First-principles data

r²SCAN predicts that hexagonal Al3Ni2Nd (P6/mmm) has a strongest Raman line of 129 cm-1.
r2SCAN+U and r2SCAN gives orthorhombic CoTbO3 a strongest Raman line of 348 cm-1, a strongest Raman line percent of area of 19, a strongest Raman line efficiency of 320 ×10⁻⁹ per cm per sr, a total Raman efficiency of 1700 ×10⁻⁹ per cm per sr and a mean electronic permittivity of 6.52.
r2SCAN+rVV10 and r2SCAN gives tetragonal MoCdTeO6 (P-42_1m) a strongest Raman line of 967 cm-1, a strongest Raman line percent of area of 23, a strongest Raman line efficiency of 600 ×10⁻⁹ per cm per sr, a total Raman efficiency of 2600 ×10⁻⁹ per cm per sr and a mean electronic permittivity of 4.52.
r2SCAN+rVV10 and r2SCAN predicts that rhombohedral AlSiS (R-3m) has a strongest Raman line of 158 cm-1, a strongest Raman line percent of area of 73, a strongest Raman line efficiency of 2400 ×10⁻⁹ per cm per sr, a total Raman efficiency of 3200 ×10⁻⁹ per cm per sr and a mean electronic permittivity of 6.59.
r²SCAN predicts that AlTa(PO4)2(SO4) (Cc) has a strongest Raman line of 1279 cm-1, a strongest Raman line percent of area of 21, a strongest Raman line efficiency of 73 ×10⁻⁹ per cm per sr, a total Raman efficiency of 350 ×10⁻⁹ per cm per sr and a mean electronic permittivity of 2.82.
r²SCAN predicts that trigonal GaInCaF6 (P312) has a strongest Raman line of 506 cm-1, a strongest Raman line percent of area of 56, a strongest Raman line efficiency of 66 ×10⁻⁹ per cm per sr, a total Raman efficiency of 120 ×10⁻⁹ per cm per sr and a mean electronic permittivity of 2.42.
r²SCAN gives triclinic GaPO3Se (P1) a strongest Raman line of 251 cm-1, a strongest Raman line percent of area of 30, a strongest Raman line efficiency of 140 ×10⁻⁹ per cm per sr, a total Raman efficiency of 450 ×10⁻⁹ per cm per sr and a mean electronic permittivity of 3.21.
r²SCAN gives ZrCoBi (F-43m) a strongest Raman line of 218 cm-1, a strongest Raman line percent of area of 92, a strongest Raman line efficiency of 9500 ×10⁻⁹ per cm per sr, a total Raman efficiency of 10000 ×10⁻⁹ per cm per sr and a mean electronic permittivity of 18.64.
r2SCAN+rVV10 and r2SCAN gives Ba2MgAsP (Cmc21) a strongest Raman line of 85 cm-1, a strongest Raman line percent of area of 36, a strongest Raman line efficiency of 1200 ×10⁻⁹ per cm per sr, a total Raman efficiency of 3300 ×10⁻⁹ per cm per sr and a mean electronic permittivity of 7.78.
r²SCAN predicts that triclinic GaInZnSeS3 (P1) has a strongest Raman line of 187 cm-1, a strongest Raman line percent of area of 26, a strongest Raman line efficiency of 730 ×10⁻⁹ per cm per sr, a total Raman efficiency of 2800 ×10⁻⁹ per cm per sr and a mean electronic permittivity of 5.73.
r2SCAN+rVV10 and r2SCAN gives triclinic ZnSb2F12 (P-1) a strongest Raman line of 628 cm-1, a strongest Raman line percent of area of 40, a strongest Raman line efficiency of 70 ×10⁻⁹ per cm per sr, a total Raman efficiency of 180 ×10⁻⁹ per cm per sr and a mean electronic permittivity of 2.23.
r²SCAN gives hexagonal K3SiNO3F6 (P6_3/mmc) a strongest Raman line of 171 cm-1, a strongest Raman line percent of area of 51, a strongest Raman line efficiency of 45 ×10⁻⁹ per cm per sr, a total Raman efficiency of 87 ×10⁻⁹ per cm per sr and a mean electronic permittivity of 2.04.
r2SCAN+rVV10 and r2SCAN gives monoclinic BiHSe2O6 (Cc) a strongest Raman line of 841 cm-1, a strongest Raman line percent of area of 9, a strongest Raman line efficiency of 100 ×10⁻⁹ per cm per sr, a total Raman efficiency of 1200 ×10⁻⁹ per cm per sr and a mean electronic permittivity of 3.78.
r²SCAN predicts that monoclinic InN3O9 (Cc) has a strongest Raman line of 1094 cm-1, a strongest Raman line percent of area of 11, a strongest Raman line efficiency of 41 ×10⁻⁹ per cm per sr, a total Raman efficiency of 380 ×10⁻⁹ per cm per sr and a mean electronic permittivity of 2.32.
r2SCAN+rVV10 and r2SCAN gives orthorhombic Cs2S3 (Cmc2_1) a strongest Raman line of 465 cm-1, a strongest Raman line percent of area of 31, a strongest Raman line efficiency of 530 ×10⁻⁹ per cm per sr, a total Raman efficiency of 1700 ×10⁻⁹ per cm per sr and a mean electronic permittivity of 3.70.
r²SCAN gives orthorhombic AlZnON (Pmc2_1) a strongest Raman line of 368 cm-1, a strongest Raman line percent of area of 23, a strongest Raman line efficiency of 31 ×10⁻⁹ per cm per sr, a total Raman efficiency of 130 ×10⁻⁹ per cm per sr and a mean electronic permittivity of 4.17.
r²SCAN gives La4Cu4O4SeS3 (P4mm) a strongest Raman line of 74 cm-1, a strongest Raman line percent of area of 31, a strongest Raman line efficiency of 890 ×10⁻⁹ per cm per sr, a total Raman efficiency of 2900 ×10⁻⁹ per cm per sr and a mean electronic permittivity of 6.77.
r²SCAN gives rhombohedral SnIn2CaO6 (R3) a strongest Raman line of 443 cm-1, a strongest Raman line percent of area of 19, a strongest Raman line efficiency of 37 ×10⁻⁹ per cm per sr, a total Raman efficiency of 190 ×10⁻⁹ per cm per sr and a mean electronic permittivity of 4.06.
r2SCAN+rVV10 and r2SCAN predicts that RhSF (P3m1) has a strongest Raman line of 330 cm-1, a strongest Raman line percent of area of 52, a strongest Raman line efficiency of 3800 ×10⁻⁹ per cm per sr, a total Raman efficiency of 7200 ×10⁻⁹ per cm per sr and a mean electronic permittivity of 8.77.
r²SCAN predicts that rhombohedral AlNb3As6O24 (R3) has a strongest Raman line of 815 cm-1, a strongest Raman line percent of area of 13, a strongest Raman line efficiency of 110 ×10⁻⁹ per cm per sr, a total Raman efficiency of 860 ×10⁻⁹ per cm per sr and a mean electronic permittivity of 3.39.
r²SCAN predicts that tetragonal ZnCa2N2 (I4/mmm) has a strongest Raman line of 690 cm-1, a strongest Raman line percent of area of 73, a strongest Raman line efficiency of 1500 ×10⁻⁹ per cm per sr, a total Raman efficiency of 2000 ×10⁻⁹ per cm per sr and a mean electronic permittivity of 5.73.
r²SCAN gives trigonal PdBiSbO6 (P312) a strongest Raman line of 579 cm-1, a strongest Raman line percent of area of 37, a strongest Raman line efficiency of 4100 ×10⁻⁹ per cm per sr, a total Raman efficiency of 11000 ×10⁻⁹ per cm per sr and a mean electronic permittivity of 6.88.
r²SCAN predicts that α-Y2Si2O7 (P-1) has a strongest Raman line of 384 cm-1, a strongest Raman line percent of area of 6, a strongest Raman line efficiency of 9.7 ×10⁻⁹ per cm per sr, a total Raman efficiency of 160 ×10⁻⁹ per cm per sr and a mean electronic permittivity of 3.29.
r²SCAN predicts that triclinic Ga2Zn3CdAg2S8 (P1) has a strongest Raman line of 255 cm-1, a strongest Raman line percent of area of 14, a strongest Raman line efficiency of 180 ×10⁻⁹ per cm per sr, a total Raman efficiency of 1200 ×10⁻⁹ per cm per sr and a mean electronic permittivity of 5.74.